elemental silicon, Au_Si–Sb_Si center, charge +1, spin 1/2, about Cs symmetry, nucleus: Au with 3 Si at 2.41 to 2.42 Å and 1 Sb at 2.61 Å, part of the defect, 2.42 Å from the atom with the most spin; r²SCAN on HSE06 geometries (remark: the ground state is unsure); Voronoi spin population of the atom 0.161 electrons
3C-SiC (space group F-43m), Al on Si's site next to B on C's site, 3C polytype, charge -1, spin 1/2, about C3v symmetry, nucleus: Si with 3 C at 1.89 to 1.91 Å and 1 B at 1.91 Å, 1.91 Å from the atom with the most spin, mean of 3 alike; r²SCAN on HSE06 geometries; Voronoi spin population of the atom 0.013 electrons